Task: estimate the PBEsol result for interstitial S diffusion in HfZrO4 (HZO) [Pc] (an ordered alloy, path: the lowest for long-range travel along one line, charge +2) (remark: a rival form or path lies close; not checked against measurements).
Answer: ΔP_min, lowest principal value of the transition-state elastic dipole tensor less the orientational average of the ground-state one (P > 0 for expansion) -1.2 eV, intermediate principal component of the activation elastic dipole, saddle point minus orientation-averaged ground state (positive if it expands the crystal) 10.1 eV and ΔP_max, largest principal elastic dipole of the transition state after subtracting the orientation-averaged ground-state dipole (positive for dilatation of the crystal) 20.7 eV

Q: What does r²SCAN give for interstitial Ni diffusion in hexagonal gallium nitride (path: the lowest for long-range travel within one plane, charge 0) (remark: not checked against measurements)?
A: The ΔP_min, lowest principal value of the transition-state elastic dipole tensor less the orientational average of the ground-state one (P > 0 for expansion) is -3.4 eV, the intermediate principal component of the activation elastic dipole, saddle point minus orientation-averaged ground state (positive if it expands the crystal) is 0.0 eV and the ΔP_max, largest principal elastic dipole of the transition state after subtracting the orientation-averaged ground-state dipole (positive for dilatation of the crystal) is 5.0 eV.

Task: estimate the PBEsol result for Cu migration by the interstitial mechanism in HfSiO4 [I41/amd] (path: the lowest for long-range travel along one line, charge +2) (remark: the supercell may bias an open shell's anisotropy; not checked against measurements).
Answer: ΔP_min, lowest principal value of the transition-state elastic dipole tensor less the orientational average of the ground-state one (P > 0 for expansion) -1.0 eV, intermediate principal component of the activation elastic dipole, saddle point minus orientation-averaged ground state (positive if it expands the crystal) 1.5 eV and ΔP_max, largest principal elastic dipole of the transition state after subtracting the orientation-averaged ground-state dipole (positive for dilatation of the crystal) 1.5 eV

Q: What does PBEsol give for interstitial Ag diffusion in diamond-cubic germanium (path: the lowest for long-range travel, charge +1) (remark: the same calculation in r2SCAN missed its lab check)?
A: The ΔP_min, lowest principal value of the transition-state elastic dipole tensor less the orientational average of the ground-state one (P > 0 for expansion) is -1.1 eV, the intermediate principal component of the activation elastic dipole, saddle point minus orientation-averaged ground state (positive if it expands the crystal) is 2.8 eV and the ΔP_max, largest principal elastic dipole of the transition state after subtracting the orientation-averaged ground-state dipole (positive for dilatation of the crystal) is 2.8 eV.

Task: estimate the HSE06 result for interstitial H diffusion in InGaZnO4 (IGZO) [P2/m] (with its cations ordered, path: the lowest for long-range travel along one line, charge +1) (remark: a rival form or path lies close; not checked against measurements).
Answer: ΔP_min, lowest principal value of the transition-state elastic dipole tensor less the orientational average of the ground-state one (P > 0 for expansion) -5.8 eV, intermediate principal component of the activation elastic dipole, saddle point minus orientation-averaged ground state (positive if it expands the crystal) -1.5 eV and ΔP_max, largest principal elastic dipole of the transition state after subtracting the orientation-averaged ground-state dipole (positive for dilatation of the crystal) 5.0 eV

Q: What does HSE06 give for Cu migration by the interstitial mechanism in 4H-SiC [P63mc] (path: the lowest for long-range travel, charge +1) (remark: a rival form or path lies close; not checked against measurements)?
A: The ΔP_min, lowest principal value of the transition-state elastic dipole tensor less the orientational average of the ground-state one (P > 0 for expansion) is -3.4 eV, the intermediate principal component of the activation elastic dipole, saddle point minus orientation-averaged ground state (positive if it expands the crystal) is 5.2 eV and the ΔP_max, largest principal elastic dipole of the transition state after subtracting the orientation-averaged ground-state dipole (positive for dilatation of the crystal) is 6.5 eV.

Q: What does r²SCAN give for Pt migration by the interstitial mechanism in alpha-quartz SiO2 [P3221] (path: the lowest for long-range travel along one line, charge 0) (remark: a rival form or path lies close; not checked against measurements)?
A: The ΔP_min, lowest principal value of the transition-state elastic dipole tensor less the orientational average of the ground-state one (P > 0 for expansion) is -3.2 eV, the intermediate principal component of the activation elastic dipole, saddle point minus orientation-averaged ground state (positive if it expands the crystal) is 0.6 eV and the ΔP_max, largest principal elastic dipole of the transition state after subtracting the orientation-averaged ground-state dipole (positive for dilatation of the crystal) is 2.7 eV.

Q: What does HSE06 give for interstitial Cl diffusion in BN (boron nitride) [F-43m] (path: the lowest for long-range travel, charge +1) (remark: not checked against measurements)?
A: The ΔP_min, lowest principal value of the transition-state elastic dipole tensor less the orientational average of the ground-state one (P > 0 for expansion) is -23.3 eV, the intermediate principal component of the activation elastic dipole, saddle point minus orientation-averaged ground state (positive if it expands the crystal) is -9.3 eV and the ΔP_max, largest principal elastic dipole of the transition state after subtracting the orientation-averaged ground-state dipole (positive for dilatation of the crystal) is 22.4 eV.

Q: What does HSE06 give for interstitial Al diffusion in CuAu-type InGaAs2 (an ordered alloy, path: the lowest for long-range travel within one plane, charge +3) (remark: not checked against measurements)?
A: The ΔP_min, lowest principal value of the transition-state elastic dipole tensor less the orientational average of the ground-state one (P > 0 for expansion) is -3.8 eV, the intermediate principal component of the activation elastic dipole, saddle point minus orientation-averaged ground state (positive if it expands the crystal) is -2.7 eV and the ΔP_max, largest principal elastic dipole of the transition state after subtracting the orientation-averaged ground-state dipole (positive for dilatation of the crystal) is -2.3 eV.

Task: estimate the RPBE result for migration of the Zn_Co–V_Co pair in fluorite-type cobalt disilicide [Fm-3m] (path: the lowest for long-range travel) (remark: not checked against measurements).
Answer: ΔP_min, lowest principal value of the transition-state elastic dipole tensor less the orientational average of the ground-state one (P > 0 for expansion) 4.6 eV, intermediate principal component of the activation elastic dipole, saddle point minus orientation-averaged ground state (positive if it expands the crystal) 7.1 eV and ΔP_max, largest principal elastic dipole of the transition state after subtracting the orientation-averaged ground-state dipole (positive for dilatation of the crystal) 10.4 eV

Task: estimate the PBEsol result for interstitial Cr diffusion in monoclinic hafnium oxide [P2_1/c] (path: the lowest for long-range travel along one line, charge +3) (remark: a rival form or path lies close; the supercell may bias an open shell's anisotropy; not checked against measurements).
Answer: ΔP_min, lowest principal value of the transition-state elastic dipole tensor less the orientational average of the ground-state one (P > 0 for expansion) 1.6 eV, intermediate principal component of the activation elastic dipole, saddle point minus orientation-averaged ground state (positive if it expands the crystal) 14.0 eV and ΔP_max, largest principal elastic dipole of the transition state after subtracting the orientation-averaged ground-state dipole (positive for dilatation of the crystal) 22.6 eV

Task: estimate the r²SCAN result for interstitial O diffusion in cubic diamond (carbon) (path: the lowest for long-range travel, charge 0) (remark: this method missed its lab check).
Answer: ΔP_min, lowest principal value of the transition-state elastic dipole tensor less the orientational average of the ground-state one (P > 0 for expansion) -18.1 eV, intermediate principal component of the activation elastic dipole, saddle point minus orientation-averaged ground state (positive if it expands the crystal) -14.3 eV and ΔP_max, largest principal elastic dipole of the transition state after subtracting the orientation-averaged ground-state dipole (positive for dilatation of the crystal) 32.3 eV